Computed values

At the HSE06 level, Ge on Ga's site with added H near the interface of amorphous HfO2 on amorphous InGaZnO4 (2.9 Å into the amorphous InGaZnO4 from interface 1) (remark: one site in one model; includes a wider rearrangement of the stack; not checked against measurements) shows a binding energy (positive if bound) relative to a free H atom (charge +1 before and after) of 2.07 eV. According to HSE06, F on N's site with added H near the interface of Al2O3 on GaN(0001) (4.7 Å into the GaN from interface 1, the Ga face, (0001), of GaN against Al2O3) (remark: one site in one model; not checked against measurements) has a binding energy (positive if bound) relative to a free H atom (charge +1 before and after) of 2.68 eV, a binding energy (positive if bound) relative to a free H atom (Fermi level at mid-gap of GaN) of 1.51 eV and a binding energy (positive if bound) relative to a free H atom (Fermi level at the CBM of GaN) of 1.87 eV. According to r²SCAN, a C dangling bond (backed by three Si) with added H near the interface of SiO2 on the polar faces of 4H-SiC (model 4) (0.9 Å into the 4H-SiC from interface 2, the C face, (000-1), of 4H-SiC against SiO2) (remark: one site in one model; a lower structure may be missing; the same calculation in HSE06 missed its lab check) has a binding energy (positive if bound) relative to a free H atom (charge 0 before and after) of 4.41 eV, a binding energy (positive if bound) relative to a free H atom (Fermi level at the VBM of 4H-SiC) of 4.41 eV, a binding energy (positive if bound) relative to a free H atom (Fermi level at mid-gap of 4H-SiC) of 4.26 eV and a binding energy (positive if bound) relative to a free H atom (Fermi level at the CBM of 4H-SiC) of 2.96 eV. At the HSE06 level, Si on Ga's site with added H near the interface of Si3N4 on the polar faces of GaN (0.8 Å into the GaN from interface 1, the Ga face, (0001), of GaN against Si3N4) (remark: one site in one model; its depth differs with its charge; not checked against measurements) shows a binding energy (positive if bound) relative to a free H atom (Fermi level at the VBM of GaN) of 4.77 eV and a binding energy (positive if bound) relative to a free H atom (Fermi level at mid-gap of GaN) of 3.16 eV. At the r²SCAN level, O vacancy with added H near the amorphous ZrO<sub>2</sub>/amorphous Al<sub>2</sub>O<sub>3</sub> interface (0.1 Å into the a-Al<sub>2</sub>O<sub>3</sub> from interface 1) (remark: one site in one model; the defect moves or rebonds away from this site; a lower structure may be missing; the passivant doesn't stay bonded at the defect; includes a wider rearrangement of the stack; not checked against measurements) shows a binding energy (positive if bound) relative to a free H atom (Fermi level at the VBM of amorphous ZrO2) of 4.50 eV and a binding energy (positive if bound) relative to a free H atom (Fermi level at mid-gap of amorphous ZrO2) of 2.50 eV. At the HSE06+D3(BJ) level, V_S + H near the interface of amorphous HfO<sub>2</sub> on single-layer WS<sub>2</sub> (at a depth of 1.5 Å in single-layer WS<sub>2</sub> from interface 1) (remark: one site in one model; not checked against measurements) shows a binding energy (positive if bound) relative to a free H atom (charge -2 before and after) of 2.67 eV.